Computed values

Q: What does rev-vdW-DF2 give for the reaction Ru(dmbd)(CO)* → Ru(dmbd)* + CO* on Ru(0001) (dmbd: 2,3-dimethylbutadiene) (remark: this method puts whole depositions too far uphill)?
A: The surface reaction energy ΔE, each adsorbate in its own cell is -0.03 eV.

Task: estimate the RPBE//rev-vdW-DF2 result for the elementary step SiClF₂* + * → SiF₂* + Cl* on C54-TiSi₂(111) with Si termination (remark: not checked against measurements).
Answer: surface reaction energy ΔE, each adsorbate in its own cell 0.23 eV

Task: estimate the HSE06-D3(BJ)//r²SCAN+rVV10 result for the etch step (*Si)SiCl3 + *Si-Cl → *Si-*Si + SiCl4(g), where the two that stay were already bonded before the step (SiCl4 leaving, with a neighbour's Cl; once the site has reacted with 2 HCl) on Cl-terminated Si(111) with one Cl per top-layer Si atom (periodic surface cell, 1.15 nm² in area) (remark: not checked against measurements; includes the strain of a crowded layer).
Answer: reaction energy to the separated products, at the best site found 0.13 eV and ΔE_rxn before desorption of the products -0.53 eV

Q: What does r²SCAN+rVV10//rev-vdW-DF2 give for the reaction chd* → cyclo[CH2CHCHCHCHCH]* + H* on Ir(211) (chd: 1,3-cyclohexadiene) (remark: not checked against measurements)?
A: The surface reaction energy ΔE, each adsorbate in its own cell is -0.62 eV.

Q: What does RPBE//rev-vdW-DF2 give for the surface reaction HI* + O* → OH* + I* on the Mo(321) surface (remark: not checked against measurements)?
A: The surface reaction energy ΔE, each adsorbate in its own cell is -1.79 eV.

Q: What does optB88-vdW//r²SCAN+rVV10 give for the reaction Ru(tmm)(CO)3 → Ru(tmm)(CO)2* + CO* (Ru(tmm)(CO)3 = tricarbonyl(trimethylenemethane)ruthenium) at a full inhibitor layer of 1,2,4-triazole (bound by triazole → C2H2N3* + ½ H2; 5.6 per nm²), less one molecule per cell, on bare TiN(100) (1.78 nm² cell) (remark: not checked against measurements; its electronic state is in doubt)?
A: The adsorbed-product state energy with respect to the isolated reactants is -0.55 eV.

Q: What does r²SCAN+rVV10 give for the reaction SiMe2(tBu)(NMe2) → SiMe2(tBu)* + NMe2* (SiMe2(tBu)(NMe2) = (tert-butyl)(dimethylamino)dimethylsilane) on clean (111) surface of copper (0.88 nm² of surface per supercell) (remark: not checked against measurements)?
A: The adsorbed-product state energy with respect to the isolated reactants is -0.52 eV.

Task: estimate the optB88-vdW//rev-vdW-DF2 result for H atom transfer from adsorbed Ni(CH₂CHCH₂)₂ to the Si-terminated NiSi₂(111) surface, leaving Ni(CH₂CHCH₂)(CH₂CCH₂)* (remark: this method puts whole depositions too far uphill).
Answer: surface reaction energy ΔE, each adsorbate in its own cell 0.23 eV